Computed values

| formula | space group | case | method | remark | result |
|---|---|---|---|---|---|
| La2FeSnO6 | R-3 | neutral Fe antisite on the La site (Fe(La)), supercell of 40 atoms | r2SCAN+rVV10 | not the ground state | net spin magnetisation per cell 21 μ_B |
| CaSc2Zn9 | C2/m | neutral Zn antisite on the Sc site (Zn(Sc)), pure-element reservoirs, 36-atom supercell | r2SCAN+D3(BJ)-ATM | - | energy of formation 1.18 eV |